We ran DFT-PBEsol on Sr2AlTaO6 [P4/mmm] (biaxial ε∥ = -2%, (001) plane) (remark: doubtful) and found that its electron band mass is 0.38 m_e.
Measurements on SnO2 (P42/mnm) find an electron mass of 0.3 m_e (density-of-states). We ran GLLB-SC on alpha-PbO2-type SnO2 [Pbcn] and found that its electron band mass is 0.23 m_e.
When ScInAlGaN4 [Imma] (biaxial ε∥ = +1.6%, (010) plane) is calculated with DFT-PBEsol, the electron band mass is 0.26 m_e.
When InSc3O6 [Pm] is calculated with DFT-PBEsol, the electron band mass is 0.51 m_e.